First-principles data

crystal	space group	case	theory	remark	formation energy [eV per atom]
orthorhombic CdHg2S3	Imm2	-	WC	doubtful: it includes the strain energy of another functional's geometry	-0.36
In2SeS	P63mc	sheet, 1 layer	r2SCAN+D3(BJ)-ATM+SOC	-	-0.66
trigonal TiNbMn4	P-3m1	-	GGA-PBEsol	-	-0.26
B12SbP	R3m	-	WC	doubtful: it includes the strain energy of another functional's geometry	-0.11